First-principles data

At the DFT (LDA) level, Li2CdCl2Br2 (space group Cmmm) shows an electron effective mass m* of 0.31 mₑ. According to AK13, Cu1 Ga3 P2 S2 (space group P-4m2, #115) has an electron effective mass m* of 0.37 mₑ. According to DFT-r2SCAN, Pb2 S1 Se2 Sn2 Te1 (space group Cm, #8) (remark: doubtful) has an electron effective mass m* of 0.19 mₑ. At the DFT-PBEsol level, Ca1 Cl4 Na2 (space group C2/m, #12) shows an electron effective mass m* of 0.43 mₑ. At the DFT-r2SCAN level, As1 Ga4 P2 Sb1 (space group I-42m, #121) shows an electron effective mass m* of 0.10 mₑ. According to DFT-r2SCAN, barium sulfate (space group Cmcm, #63) has an electron effective mass m* of 0.51 mₑ. At the DFT (LDA) level, Ba1 F6 Sr1 Zn1 (space group Imm2, #44) shows an electron effective mass m* of 0.53 mₑ. According to rMS-RPBEl, In8P7As (space group P3m1) has an electron effective mass m* of 0.06 mₑ. According to DFT (LDA), HfZrN2O (space group I4mm) (remark: doubtful) has an electron effective mass m* of 0.30 mₑ. According to DFT-PBEsol, Al1 As4 Ga3 Mg4 O4 (space group P1, #1) has an electron effective mass m* of 0.16 mₑ. According to PBEsol+D4+SOC, Na2ThAs2 (space group P-3m1) has an electron effective mass m* of 0.53 mₑ. According to DFT-PBEsol, I1 Li1 Mg1 Se1 (space group R3m, #160) has an electron effective mass m* of 0.23 mₑ. At the HLE17 level, Ge1 N2 O1 Pb1 (space group Cm, #8) shows an electron effective mass m* of 0.43 mₑ. At the DFT-HSE06 level, O8 Pb2 Si1 Sn1 (space group C2/m, #12) shows an electron effective mass m* of 0.19 mₑ. According to LDA (VWN), Ca1 Na1 P1 (space group F-43m, #216) has an electron effective mass m* of 0.69 mₑ. According to DFT-r2SCAN, K1 Na2 S1 Sb1 Se3 (space group Cm, #8) has an electron effective mass m* of 0.80 mₑ. According to DFT-PBEsol, Br6 Li1 Na1 Sn2 (space group R3, #146) has an electron effective mass m* of 0.81 mₑ. According to r2SCAN+D3(BJ), In1 S1 Sb3 Se4 Te1 (space group Cm, #8) has an electron effective mass m* of 0.30 mₑ. At the DFT-PBEsol level, MgZnSi2P4 (space group I-4) shows an electron effective mass m* of 0.33 mₑ. According to MS0, Ba2CdF6 (space group Immm) has an electron effective mass m* of 0.63 mₑ. According to r2SCAN+rVV10, Cd2 Pb2 Se1 Te3 (space group Pm, #6) (remark: doubtful) has an electron effective mass m* of 0.24 mₑ. According to DFT-PBEsol, Hg2 Mg2 Te5 Zn1 (space group R3m, #160) has an electron effective mass m* of 0.04 mₑ. According to PBEsol+SOC, Ga2AlPAs2 (space group P3m1) has an electron effective mass m* of 0.07 mₑ. According to DFT-HSE06, Ag3 At1 Cl2 (space group Imm2, #44) has an electron effective mass m* of 0.24 mₑ.